Calculated properties

Within r2SCAN+rVV10, the (001) surface of ordered Sn0.75Ge0.25Se (Pmc21) (against: TiO2) (remark: from the mean of two unlike faces) is found to have a semilocal ionization energy of 4.70 eV and a semilocal electron affinity χ = E_vac − EC of 3.75 eV.